First-principles data

BN in F-43m, (Si_B–V_B) defect complex, charge 0, spin 1, about Cs symmetry, nucleus: B with 4 N at 1.51 to 1.58 Å, 4.1 Å from the atom with the most spin, mean of 2 alike
functional: DFT-HSE06
remark: in a test radical the isotropic part was over 25% off the all-electron value
boron-11 hyperfine tensor eigenvalue closest to zero: -3.97 MHz
intermediate-magnitude principal value of the ¹¹B hyperfine tensor: -7.42 MHz
largest-magnitude principal value of A(¹¹B): -8.08 MHz
core polarisation term of the ¹¹B isotropic HFCC: 0.57 MHz